DFT results

Task: estimate the PET-OMat-S+D3(BJ) (machine-learned potential) result for Cd₂SSe (P-4m2).
Answer: c44 21.90 GPa, Hill-averaged Poisson ratio 0.370, polycrystalline P-wave velocity 3.776 km s⁻¹, shear sound speed (polycrystalline) 1.712 km s⁻¹ and elastic-constant Debye temperature T_D 191.8 K

Task: estimate the PET-OMat-S (machine-learned potential) result for IrRhNiAl₃ (P4mm).
Answer: c44 114.9 GPa

Task: estimate the MACE-MPA-0 (machine-learned potential) result for ScInGaN₃ (P3m1).
Answer: c44 74.72 GPa

Task: estimate the MACE-MPA-0 (machine-learned potential) result for Ga4AlPAs4 (I-4m2).
Answer: c44 48.67 GPa, Hill-averaged Poisson ratio 0.282, calculated Vickers hardness (empirical relation) 5.574 GPa, polycrystalline P-wave velocity 5.146 km s⁻¹, shear sound speed (polycrystalline) 2.836 km s⁻¹ and elastic-constant Debye temperature T_D 330.7 K

Task: estimate the Stillinger-Weber (force field) result for Hg₂Zn₃S₄Se (R3m).
Answer: c44 26.83 GPa, Hill-averaged Poisson ratio 0.337, polycrystalline P-wave velocity 4.501 km s⁻¹, shear sound speed (polycrystalline) 2.235 km s⁻¹ and elastic-constant Debye temperature T_D 264.4 K

Task: estimate the MACE-MPA-0+D3(BJ) (machine-learned potential) result for InGaSSe (R3m).
Answer: c44 13.95 GPa and Hill-averaged Poisson ratio 0.257

Task: estimate the PET-OMat-S (machine-learned potential) result for NbVC (P3m1).
Answer: c44 55.69 GPa

Task: estimate the Stillinger-Weber (force field) result for Cd₅SSe₄ (R3m).
Answer: c44 30.58 GPa

Task: estimate the SevenNet-l3i5+D3(BJ) (machine-learned potential) result for ScSbSe₂Te (R3m).
Answer: c44 18.25 GPa and Hill-averaged Poisson ratio 0.322

Task: estimate the PET-OMat-S (machine-learned potential) result for Ba₂FeTaO₆ (P4/mmm).
Answer: c44 96.52 GPa and Hill-averaged Poisson ratio 0.235

Task: estimate the SevenNet-0 (machine-learned potential) result for Ru₂RhCoAl₄ (P4/mmm).
Answer: c44 65.49 GPa

Q: What does PET-MAD-S 1.6 (machine-learned potential) give for alpha-AlF₃ (R-3c)?
A: The c44 is 82.87 GPa, the Hill-averaged Poisson ratio is -0.010, the polycrystalline P-wave velocity is 6.339 km s⁻¹, the shear sound speed (polycrystalline) is 4.505 km s⁻¹ and the elastic-constant Debye temperature T_D is 659.2 K.

Task: estimate the MACE-MPA-0 (machine-learned potential) result for MnFeTe₂ (P-3m1).
Answer: c44 38.40 GPa

Task: estimate the MACE-MPA-0 (machine-learned potential) result for Ta₅NbN₆ (P-62m).
Answer: c44 91.83 GPa

Q: What does PET-MAD-S 1.6 (machine-learned potential) give for Au₆Cu (R-3m)?
A: The c44 is 21.39 GPa.

Q: What does SevenNet-l3i5 (machine-learned potential) give for Nb₃CN₂ (P-6m2)?
A: The c44 is 134.1 GPa.

Q: What does SevenNet-0 (machine-learned potential) give for FeCoNi (I4mm) (remark: doubtful: it relaxed to a cell whose proportions differ from the given one's by over 8%)?
A: The c44 is 65.51 GPa.

Q: What does optB88-vdW give for CdPSe3 (R-3)?
A: The c44 is 10.67 GPa and the Hill-averaged Poisson ratio is 0.286.

Q: What does r2SCAN give for LiNbO3-type LiTaO₃?
A: The c44 is 95.57 GPa, the Hill-averaged Poisson ratio is 0.218, the polycrystalline P-wave velocity is 5.880 km s⁻¹, the shear sound speed (polycrystalline) is 3.531 km s⁻¹ and the elastic-constant Debye temperature T_D is 530.9 K.
In the lab, it shows a C44 of 94 GPa (single crystal, 298 K), a Poisson's ratio of 0.207 (trigonal, 298 K, Hill average of measured adiabatic single-crystal elastic constants), a longitudinal speed of sound of 6.19 km/s (acoustic velocity for backward Brillouin scattering), a transverse speed of sound of 3.514 km/s (trigonal, 298 K, Hill average of measured adiabatic single-crystal elastic constants) and a Debye temperature of 504 K (from elastic constants, tantalum-rich crystal).

Q: What does PBEsol give for CdAs₂ (I4₁22)?
A: The c44 is 31.77 GPa and the Hill-averaged Poisson ratio is 0.303.

Q: What does PET-MAD-S 1.6 (machine-learned potential) give for In6AsSb5 (P3m1)?
A: The c44 is 18.94 GPa, the Hill-averaged Poisson ratio is 0.293 and the calculated Vickers hardness (empirical relation) is 3.279 GPa.

Q: What does MACE-MPA-0 (machine-learned potential) give for ZrC (P6₃/mmc)?
A: The c44 is 129.5 GPa.

Task: estimate the PET-OMat-S (machine-learned potential) result for HfMoN₂ (P-6m2).
Answer: c44 171.2 GPa, Hill-averaged Poisson ratio 0.247, polycrystalline P-wave velocity 6.856 km s⁻¹, shear sound speed (polycrystalline) 3.976 km s⁻¹ and elastic-constant Debye temperature T_D 592.1 K

Task: estimate the SevenNet-l3i5 (machine-learned potential) result for Pd₃Ni₄ (R-3m).
Answer: c44 49.44 GPa and Hill-averaged Poisson ratio 0.344

Q: What does CHGNet 0.3.0 (machine-learned potential) give for WO₃ (P4/nmm)?
A: The c44 is 46.56 GPa, the Hill-averaged Poisson ratio is 0.290, the polycrystalline P-wave velocity is 6.386 km s⁻¹, the shear sound speed (polycrystalline) is 3.474 km s⁻¹ and the elastic-constant Debye temperature T_D is 473.5 K.
In experiments on WO3 (phase not stated), the Debye temperature is 380 K (1 to 55 K, calorimetric, heat capacity).

Q: What does MACE-MPA-0 (machine-learned potential) give for AgCu₃O₂ (R-3m)?
A: The c44 is 2.42 GPa, the Hill-averaged Poisson ratio is 0.465, the polycrystalline P-wave velocity is 3.533 km s⁻¹, the shear sound speed (polycrystalline) is 0.902 km s⁻¹ and the elastic-constant Debye temperature T_D is 125.6 K.

Task: estimate the PET-OMat-S (machine-learned potential) result for PtNiGeSi (P4mm).
Answer: c44 58.19 GPa

Q: What does MACE-MPA-0 (machine-learned potential) give for Si₃C₂Ge (I-4m2)?
A: The c44 is 69.63 GPa.

Task: estimate the PET-OMat-S (machine-learned potential) result for Hf3As2S3 (P-62m).
Answer: c44 14.77 GPa, Hill-averaged Poisson ratio 0.331, polycrystalline P-wave velocity 4.302 km s⁻¹, shear sound speed (polycrystalline) 2.162 km s⁻¹ and elastic-constant Debye temperature T_D 262.8 K

Q: What does PET-OMat-S+D3(BJ) (machine-learned potential) give for In2SeS (R3m)?
A: The c44 is 7.25 GPa and the Hill-averaged Poisson ratio is 0.289.

Q: What does SevenNet-0 (machine-learned potential) give for CoNi₂Cu₃ (P3m1)?
A: The c44 is 33.22 GPa and the Hill-averaged Poisson ratio is 0.373.

Task: estimate the PET-OMat-S+D3(BJ) (machine-learned potential) result for Sn₅C₄Ge (I-4).
Answer: c44 89.01 GPa and frequency of the highest optical mode at Γ in the computed cell 590.1 cm-1